Simulation summary

- film of Hf2Si on Si (111), with interfacial P: r2SCAN meta-GGA specific interfacial energy 0.73 J m⁻²
- InAs1−xPx (x = 0.625)/InP heterojunction, strained to InP (001): HSE06 + spin-orbit coupling conduction band step from InAs0.375P0.625 to InP 0.176 eV, valence band step from InP to InAs0.375P0.625 0.253 eV, calculated Eg(InAs0.375P0.625) 0.956 eV, calculated Eg(InP) 1.384 eV
- Fd-3m LaRh2(100) on P-4m2 AlInP2(100) [zincblende (110)]: r2SCAN+rVV10 closest atomic contact across the interface 2.26 Å, interface dipole potential -1.16 eV
- Nb on GaAs(001): r2SCAN with HSE06 band edges (remark: this method failed a lab check: a barrier's change between two contacts on one III–V crystal; this method failed a lab check: a barrier's change between two nitrides or other such compounds on Si or Ge) n-type Schottky barrier 0.63 eV, p-type Schottky barrier 0.60 eV; vs measured: Nb on GaAs: Schottky barrier for electrons = 0.77 eV (film, 1e+16 carriers per cm³, MOCVD-grown GaAs, metal deposited in UHV, I-V)
- film of BaGe on c-BN (001): r2SCAN meta-GGA specific interfacial energy 4.19 J m⁻²
- Pb (100) [Fm-3m] on PtS (101) [P42/mmc]: r2SCAN+rVV10 closest atomic contact across the interface 2.84 Å, interface dipole potential -1.41 eV
- substitutional S on the Si site at the CoSi2(001)/Si(001) interface, sevenfold structure, 1.69×10¹⁴/cm²: HSE06 hybrid DFT (remark: another sort of site lies lower; a lone dopant may differ; an idealized interface; the same calculation in r2SCAN failed its lab check) change in electron barrier height upon doping -0.18 eV
- As (0001) [R-3m] on ScVO4 (101) [I41/amd]: r2SCAN+rVV10 closest atomic contact across the interface 2.93 Å, interface dipole potential -0.06 eV